Q: What does HSE06 (relaxed in HSE06) give for hydrogen interstitial (H_i) in a-In-Sn-Zn-O with In:Sn:Zn = 4:1:1 (N = 150 atoms, sample 3, E_F − E_CBM = 0, with respect to ½H2) (remark: a learned potential made the glass; not checked against measurements; includes a lasting rearrangement of the glass)?
A: The formation energy of the charge -1 defect at its most stable site as an OH group with two electrons trapped alongside is 0.41 eV.

Task: estimate the r²SCAN result for Cu replacing Al at the coincidence interface between Al3Sc(111) and Ru(0001) (minimum-energy site, one solute / 0.87 nm², 3:13 surface supercell match, θ = 16.1°, Ru strains 2.7% and 2.7%) (remark: an idealized interface, with no sites tried inside the Ru).
Answer: distance from the Cu solute to the nearest Al atom 2.78 angstrom, distance from the Cu solute to the nearest Sc atom 2.85 angstrom, Cu solute charge from Bader analysis -0.94 e and V_Vor(Cu solute) 16.6 Å3

Task: estimate the r2SCAN+rVV10 result for a free-standing (001)-cut membrane of rutile-structured TiO2 (P42/mnm) comprising 10 cationic layers (2×2 cell, 3 O replaced by 2 N, done 2 times on each face per 84 Å²) (remark: not checked against measurements).
Answer: mean cation–anion bond length in cation layer 1 (numbered from the higher-vacuum-level side) 1.880 angstrom, mean cation–anion bond length in cation layer 2 (numbered from the higher-vacuum-level side) 1.907 angstrom, mean cation–anion bond length in cation layer 3 (numbered from the higher-vacuum-level side) 1.943 angstrom, mean cation–anion bond length in cation layer 4 (numbered from the higher-vacuum-level side) 1.946 angstrom, mean cation–anion bond length in cation layer 5 (numbered from the higher-vacuum-level side) 1.951 angstrom and mean cation–anion bond length in cation layer 6 (numbered from the higher-vacuum-level side) 1.948 angstrom

Task: estimate the result of a mean-field microkinetic model on r2SCAN+rVV10//rev-vdW-DF2 (worse than guessing on published processes) for thermal ALD of MoSi2 on Si-terminated hexagonal MoSi2(10-11) from Mo(C6H6)2, then SiH4, then H2 (doses: 10 Pa for 2 s then 100 Pa for 10 s then 100 Pa for 10 s, with 5 s purges) (remark: this model missed its lab check; the model has no sink for the precursor's carbon, so any that stays limits growth; no growth of MoSi2, with solid SiC favoured; that may be false, as this functional puts deposition too far uphill; the lack of growth may be false, as a ligand can't leave in the model).
Answer: net Mo gain per ALD cycle at a substrate temperature of 200 °C 0.00 atoms/nm², net Si gain per ALD cycle at a substrate temperature of 200 °C 0.00 atoms/nm², net Mo gain per ALD cycle at a substrate temperature of 300 °C 0.00 atoms/nm² and net Si gain per ALD cycle at a substrate temperature of 300 °C 0.0095 atoms/nm²

Task: estimate the r²SCAN result for a Zn atom (bonded to 4 O; 3.52 Å from the defect) at an O vacancy (charge +2; the missing O was bonded to 2 Ga and 2 Zn; nearest metals Zn at 2.1 Å, Ga at 2.5 Å, Zn at 2.5 Å, Ga at 3.3 Å and Ga at 3.3 Å) in In-Ga-Zn oxide (amorphous, 1:3:6 metal atomic ratio) (remark: not checked against measurements; a learned potential made the glass; includes a lasting rearrangement of the glass; without the cell's charged background, about 0.2 eV higher per unit of positive charge; with the core hole its sign may differ).
Answer: initial-state Zn 1s core-level shift (CLS) from the mean Zn binding energy in the defect-free film -0.03 eV and initial-state ΔBE(Zn 1s) vs. the same atom without the defect -0.39 eV

Task: estimate the transition-state theory on r2SCAN+rVV10 result for the reaction Si-N + HBr → Si-Br + H-N of one molecule with one Si-N bond in a-Hf2Si2O5N2 (one reaction site chosen for its low-lying saddle point, scissile bond 1.78 Å, target Si with a first shell of 2 O and 2 N, leaving N with 1 Si and 3 Hf at 98°, 112° and 136° to the scissile bond) (remark: not checked against measurements; a learned potential made the glass; other bonds change too; the search is unsure in glasses with a metal; the highest of 2 saddles; rough, as the saddle's unstable mode wasn't resolved; a higher saddle may lie on the way; no tunnelling or back reaction).
Answer: common logarithm of the rate per bond in s⁻¹ at sorption equilibrium with 1 bar of gas at 400 °C -11.0 and common logarithm of the rate per bond in s⁻¹ at sorption equilibrium with 1 bar of gas at 900 °C -4.2

Q: What does CCSD(T)//ωB97X-D3(BJ) give for the gas-phase dissociation SiMe2F(NHSiMe3) → SiMe2F + NHSiMe3 (remark: not checked against measurements)?
A: The bond dissociation energy at 0 K is 5.21 eV.

Q: What does r2SCAN on HSE06 geometries give for Sc(Si) in 3C-silicon carbide [#216] (3C polytype, charge 0, spin 1/2, about C3v symmetry, nucleus: Si with 4 C at 1.88 to 1.89 Å, 3.57 Å from the atom with the most spin, mean of 3 alike) (remark: the isotropic part lacks core polarization)?
A: The isotropic hyperfine interaction with the ²⁹Si nucleus is 1.11 MHz and the silicon-29 dipolar hyperfine coupling constant (A∥ − A_iso)/2 is -0.20 MHz.